According to PET-MAD corrected by r2SCAN, by classical dynamics, cubic NaSbO3 (Fd-3m, cubic) (element: Na, temperature: 600, vacancies: 2) (remark: an upper limit) has a base-10 logarithm of the sodium tracer diffusivity D* (or its upper bound) at 600 K and 2% vacancies on the Na sublattice, by MD using a DFT-corrected machine-learning potential of -8.10 cm²/s and a logarithm of the sodium ion conductivity (or its upper limit) at 600 K with 2% vacancies on the sodium sublattice of -3.45 log₁₀ of S/cm.